Formula & System & Method & Remark & Quadrupole coupling C_Q of ⁶⁷Zn [MHz] \\
\hline
InGaZnO$_4$ (amorphous) & Zn atom (bonded to 4 O; 3.85 Å from the defect) at an O vacancy holding two H (charge 0; as two H on metals; the missing O was bonded to 2 In, 1 Ga and 1 Zn; nearest metals In at 2.1 Å, Zn at 2.2 Å, Ga at 2.3 Å, In at 2.6 Å and Zn at 3.0 Å) & LAK on r²SCAN geometries & such values missed their lab check; a learned potential made the glass; the sign means little, as η is near 1 & -22.3 \\